## wurtzite gallium(III) phosphide [#186], C dopant on a P site (C<sub>P</sub>), in the growth that favours it most
r2SCAN with HSE06 band edges results
defect formation energy ΔH<sub>D</sub>,q (q = 0, E<sub>F</sub> = E<sub>V</sub>): 2.19 eV
defect formation energy ΔH<sub>D</sub>,q (q = -1, E<sub>F</sub> = E<sub>V</sub>): 2.25 eV

## CaCo<sub>2</sub>Ge<sub>2</sub> [#139], (101) facet, outermost layer Ge, subsurface Co
DFT-r2SCAN results
atom-projected moment m of the Co atoms closest to the surface: 1.04 μB

## monoclinic hafnium dioxide, N-Ti pair (N<sub>O</sub>–Ti<sub>Hf</sub>)
DFT-HSE06 results
remark: the host may rearrange around N_O–Ti_Hf(+5); shallow levels aren't counted
highest thermodynamically stable charge state: 5 e

## lutetium stannate [#227], Ce dopant on a Lu site (Ce<sub>Lu</sub>)
r2SCAN with HSE06 band edges results
remark: further charges may be stable
unpaired-spin count for q = +1: 0.00
unpaired-spin count for q = 0: 1

## HgTe [P3221], (10-12) surface, ending in Te over Hg3Te, from the bulk band edges
r2SCAN+rVV10 results
EA: 4.33 eV
observed: HgTe (F-43m): electron affinity 5.5 eV

## ordered Hg<sub>0.25</sub>Cd<sub>0.75</sub>Se [#31], Cd self-interstitial (Cd<sub>i</sub>)
r2SCAN+rVV10 with HSE06 band edges results
remark: further charges may be stable
ε(+2/+1) − E<sub>v</sub>: 1.10 eV
E<sub>c</sub> − ε(+2/+1): 0.03 eV
ε(+1/0) − E<sub>v</sub>: 1.13 eV
E<sub>c</sub> − ε(+1/0): 0.01 eV

## AlIrMgTi [#216], (111) facet, outermost layer a half layer of Mg, subsurface Al, from the bulk band edges
DFT-r2SCAN results
E<sub>vac</sub> − E<sub>VBM</sub>: 3.39 eV

## Ag2GeTe2S [Cmc21], S vacancy, in the growth that favours it most
r2SCAN+rVV10 with HSE06 band edges results
remark: further charges may be stable
defect formation energy E^f for a mid-gap Fermi level: 0.92 eV